tetragonal Mg2Sc3Ag in P4/mmm, #123 was studied in optB88-vdW, where its density of states N(E) averaged over approximately EF ± 0.4 eV equals 1.116 states/eV per atom.

triclinic Be2H3BO5 in P1, #1 was studied in r2SCAN+rVV10, where its calculated energy band gap equals 6.06 eV.

Germanium replacing silicon (next to 5 Si, 4 V and 1 W) in tetragonal VW2MoSi8 in P4/mmm, #123 (1 of 32 replaced) was studied in r2SCAN+D3(BJ), where its density of states N(E) averaged over approximately EF ± 0.4 eV equals 0.213 states/eV per atom.

Within WC, a neutral barium vacancy in tetragonal BaCrNiAs2 in I-4m2, #119 (periodic cell with 25 atoms) is found to have a density of states N(E) averaged over approximately EF ± 0.4 eV of 0.452 states/eV per atom, an electron spin polarization in an energy window around EF of 42.00 %, a net spin magnetization integrated over the cell of 8.009 μ_B and a largest local spin magnetic moment μ_spin of 2.092 μ_B.